GaMg₂PN₄ (space group No. 31) by r2SCAN → bulk modulus B_0 171 GPa
ZnCuPt (space group No. 44) by r2SCAN → bulk modulus B_0 179 GPa